Calculated properties

SCAN+rVV10 gives In3Ga2AlP2As4 (P1) a mixing energy relative to Ga5AlP2As4 and In5AlP2As4 in the R3 structure of 8.826 meV/atom.